AM05 gives Ru5Ni (P-6m2, #187) a density of states within about 0.2 eV of the Fermi energy of 0.948 states/eV per atom.
HSEsol+SOC gives MgLaPt (P4/nmm, #129) a density of states within about 0.2 eV of the Fermi energy of 0.516 states/eV per atom.
r²SCAN gives CaCuB (P-6m2, #187) a density of states within about 0.2 eV of the Fermi energy of 0.687 states/eV per atom, an isotropically averaged Drude plasma energy of 6.420 eV, a Drude ħω_p (ab-plane component) of 7.568 eV, an unscreened plasma frequency along c of 3.016 eV, a ⟨ρλ⟩ (orientational average) of 8.186 10⁻¹⁶ Ω m² and a (ρλ)_ab of 6.333 10⁻¹⁶ Ω m².
PBEsol+SOC gives SrPtGa (P63/mmc) a density of states within about 0.2 eV of the Fermi energy of 0.586 states/eV per atom.
MS1 gives ScZrIn (P63/mmc) a density of states within about 0.2 eV of the Fermi energy of 1.391 states/eV per atom.
PBEsol predicts that ScZrSnN (P-6m2, #187) has a density of states within about 0.2 eV of the Fermi energy of 0.357 states/eV per atom, a G_VRH of 83.90 GPa, a Young's modulus (Voigt–Reuss–Hill average) of 208.2 GPa, a C11 of 237.9 GPa, a C12 of 68.43 GPa and a C13 of 88.38 GPa.
r²SCAN gives Ti4RhPd (P4/mmm, #123) (-1% (001) biaxial strain) a density of states within about 0.2 eV of the Fermi energy of 0.608 states/eV per atom, an E_strained − E_unstrained of 1.762 meV per atom and an average of the two in-plane principal stresses (tension taken as positive) of -1.754 GPa.
PBEsol predicts that Sr2Ir2InSi (P4mm, #99) has a density of states within about 0.2 eV of the Fermi energy of 0.488 states/eV per atom, a G_VRH of 37.54 GPa, a Young's modulus (Voigt–Reuss–Hill average) of 91.37 GPa, a C11 of 149.4 GPa, a C12 of 45.96 GPa and a C13 of 26.65 GPa.
r²SCAN+rVV10 gives Zr2AuCu (Pmm2) a density of states within about 0.2 eV of the Fermi energy of 1.039 states/eV per atom and a Fermi velocity averaged over the Fermi surface of 2.782 10⁵ m/s.
r²SCAN+SOC gives HfNbN (Cmmm) a density of states within about 0.2 eV of the Fermi energy of 0.522 states/eV per atom.
PBEsol gives TiPtAl2 (P4/mmm) a density of states within about 0.2 eV of the Fermi energy of 0.366 states/eV per atom, a Fermi velocity averaged over the Fermi surface of 3.714 10⁵ m/s, a G_VRH of 62.73 GPa, a Young's modulus (Voigt–Reuss–Hill average) of 165.2 GPa, a C11 of 211.4 GPa and a C12 of 106.0 GPa.
PBEsol predicts that TaMo4 (I4/m, #87) (+2.4% (001) biaxial strain) has a density of states within about 0.2 eV of the Fermi energy of 0.514 states/eV per atom, an E_strained − E_unstrained of 28.45 meV per atom and an average of the two in-plane principal stresses (tension taken as positive) of 11.46 GPa.